DFT results

Formula  Symmetry  Case  Method  Result
ZrNbCN  P4/mmm, tetragonal  ε = -1.5% along [100], all other strain components zero  LDA  DOS at EF 0.343 states/eV per atom; mean magnitude of the group velocity on the Fermi surface 8.006 10⁵ m/s; strain-induced change in total energy 4.722 meV atom⁻¹; tension-positive uniaxial stress -8.840 GPa
rhenium ditelluride (ReTe₂)  R3m, rhombohedral  -  SCAN  DOS at EF 0.596 states/eV per atom; mean magnitude of the group velocity on the Fermi surface 3.374 10⁵ m/s
MnWCoNi  Fmmm  +1.5% biaxial strain in the (001) plane, other dimensions held  vdW-DF-cx  DOS at EF 1.344 states/eV per atom
In₄Sb₃I₃  P2/m, monoclinic  -1.5% (001) biaxial strain  PBEsol  DOS at EF 0.317 states/eV per atom; strain-induced change in total energy 2.140 meV atom⁻¹; mean in-plane normal stress in the tension-positive convention -0.715 GPa